DFT results

We ran r2SCAN+rVV10 on a surface O atom (bonded to 4 Mg, and to Si of the adsorbate; 0.3 Å above the adsorbate-free surface's top heavy atom) beside reacted trisilylamine (rearranged) on clean MgO(100) surface (θ = 0.71 nm⁻²) (remark: other products may be lower) and found that its length of the shortest oxygen–magnesium bond is 2.14 Å, its longest O–Mg bond is 2.40 Å and its O–Si bond length to the adsorbate is 1.68 Å.